Computed values

| compound | space group | system | theory | remark | result |
|---|---|---|---|---|---|
| Y2TaN3O | Immm | - | DFT (PBEsol) | doubtful: the gap is so narrow that the bands may be crossed or inverted | theoretical lowest direct bandgap 0.099 eV |
| Ba3ZnO4 | R-3c | - | SG4 | - | theoretical lowest direct bandgap 2.052 eV |
| Ba3ZnSe4 | R-3c | +0.8% strain applied along the [0001] axis | GW (G0W0@HSE06) | - | theoretical lowest direct bandgap 3.161 eV; median of the optical transition energies 6.949 eV |
| Ba3RhC3N3 | P6_3/m | - | HSEsol | - | theoretical lowest direct bandgap 1.558 eV |
| C7H9NO2S | P1 | - | DD-RSH-CAM | - | theoretical lowest direct bandgap 7.234 eV |
| Pb4SnS3Se2 | I4/mmm | -2% strain applied along the [110] axis | N12 | - | theoretical lowest direct bandgap 0.196 eV |
| InAl5P2As4 | Cm | fixed InAl5P2Sb4 cell | PBEsol+D3 | - | theoretical lowest direct bandgap 0.487 eV |
| Cd3Hg2Te5 | Imm2 | - | HSE12 | - | theoretical lowest direct bandgap 1.050 eV |